Compound  System  Theory  Remark  Result
InGaZnO4 in the amorphous state  O atom (neighbours Ga at 1.89 Å (which has 4 O), Zn at 1.98 Å (4 O), Zn at 2.07 Å (4 O), In at 2.24 Å (5 O); 3.23 Å from the defect) at an O vacancy (charge +2; the missing O was bonded to 1 In, 1 Ga and 1 Zn; nearest metals Zn at 2.0 Å, Ga at 2.3 Å, In at 2.5 Å, Ga at 3.1 Å and Ga at 3.3 Å), broadening width 1 eV, energies corrected to reproduce the experimental peak in ZnO  LAK with a full core hole on r2SCAN geometries  not checked against measurements; a learned potential made the glass  peak cross-section of the O K-edge absorption (1st of 2 peaks) 1.23 Mb; peak cross-section of the O K-edge absorption (2nd of 2 peaks) 0.43 Mb
amorphous oxide with a metal composition of In:Ga:Zn = 1:1:4  O atom (neighbours Ga at 1.81 Å (which has 4 O), Zn at 1.94 Å (4 O), Ga at 1.98 Å (4 O); 2.94 Å from the defect) at an O vacancy (charge 0; the missing O was bonded to 1 In, 1 Ga and 2 Zn; nearest metals Ga at 1.6 Å, Zn at 1.7 Å, In at 2.4 Å, Zn at 2.6 Å and Zn at 3.3 Å), broadening width 1 eV, energies corrected to reproduce the experimental peak in ZnO  r2SCAN with a full core hole  not checked against measurements; a learned potential made the glass  peak cross-section of the O K-edge absorption (1st of 3 peaks) 0.73 Mb; peak cross-section of the O K-edge absorption (2nd of 3 peaks) 1.08 Mb; peak cross-section of the O K-edge absorption (3rd of 3 peaks) 0.39 Mb
amorphous oxide of In and Ga in the atomic ratio 3:1  O atom (neighbours In at 2.12 Å (which has 5 O), In at 2.15 Å (5 O), In at 2.20 Å (5 O), In at 2.27 Å (6 O)), pristine structure from quench run 4, 1 eV line broadening, absolute energy scale set by the measured peak of ZnO  r2SCAN with half a core hole  not checked against measurements; a learned potential made the glass  peak cross-section of the O K-edge absorption (1st of 3 peaks) 1.13 Mb; peak cross-section of the O K-edge absorption (2nd of 3 peaks) 0.91 Mb; peak cross-section of the O K-edge absorption (3rd of 3 peaks) 0.98 Mb
amorphous oxide of In and Zn in the atomic ratio 1:1  O atom (neighbours Zn at 1.90 Å (which has 4 O), Zn at 2.04 Å (4 O), In at 2.11 Å (6 O), In at 2.21 Å (6 O)), pristine structure from quench run 1, 1 eV line broadening, absolute energy scale set by the measured peak of ZnO  r2SCAN with half a core hole  not checked against measurements; a learned potential made the glass  peak cross-section of the O K-edge absorption (1st of 2 peaks) 0.84 Mb; peak cross-section of the O K-edge absorption (2nd of 2 peaks) 1.11 Mb